| crystal | symmetry | system | method | result | experiment |
|---|---|---|---|---|---|
| GeSc2Se2Te2 | R3m | - | rVV10 | lattice constant a 3.991 Å; lattice constant c 41.42 Å; density 5.020 g/cm³; mean distance to the nearest neighbour 2.775 Å; shortest distance from Ge to its first shell of neighbours 2.777 Å; longest distance from Ge to its first shell of neighbours 2.777 Å | - |
| Si2GeSn | P-4m2 | -0.8% uniaxial strain along [110] | PBE | lattice constant a 4.109 Å; lattice constant c 5.862 Å; density 4.152 g/cm³; mean distance to the nearest neighbour 2.494 Å; shortest distance from Sn to its first shell of neighbours 2.588 Å; longest distance from Sn to its first shell of neighbours 2.588 Å | - |
| zincblende ZnS | - | - | PBE | lattice constant a 5.452 Å; density 3.995 g/cm³; mean distance to the nearest neighbour 2.361 Å; shortest distance from Zn to its first shell of neighbours 2.361 Å; longest distance from Zn to its first shell of neighbours 2.361 Å | a = 5.43 Å (zinc blende), density 4.102 g/cm³ (zincblende, 298 K, given as specific gravity) |
| trigonal InAlAsSb | #156 | - | PBEsol | lattice constant a 4.318 Å; lattice constant c 7.083 Å; density 4.915 g/cm³; mean distance to the nearest neighbour 2.558 Å; shortest distance from Sb to its first shell of neighbours 2.654 Å; longest distance from Sb to its first shell of neighbours 2.819 Å | - |
| hexagonal WReTe₄ | #187 | - | rev-vdW-DF2 | lattice constant a 3.600 Å; lattice constant c 13.74 Å; density 9.482 g/cm³; mean distance to the nearest neighbour 2.720 Å; shortest distance from W to its first shell of neighbours 2.748 Å; longest distance from W to its first shell of neighbours 2.748 Å | - |
| orthorhombic Cd₃ZnTe₂Se₂ | #38 | [001] axis strained uniaxially by -3.6% | r2SCAN | lattice constant a 4.460 Å; lattice constant b 8.995 Å; lattice constant c 12.00 Å; density 5.628 g/cm³; mean distance to the nearest neighbour 2.627 Å; shortest distance from Cd to its first shell of neighbours 2.643 Å | - |
| orthorhombic WMo₃C₄ | #44 | - | PBEsol | lattice constant a 2.893 Å; lattice constant b 11.24 Å; lattice constant c 5.013 Å; density 10.59 g/cm³; mean distance to the nearest neighbour 2.181 Å; shortest distance from C to its first shell of neighbours 2.178 Å | - |
| monoclinic MgCdCl₄ | #10 | - | PBE+D3(BJ) | lattice constant a 6.230 Å; lattice constant b 3.727 Å; lattice constant c 6.506 Å; density 3.261 g/cm³; mean distance to the nearest neighbour 2.537 Å; β of the conventional cell 110.2 ° | - |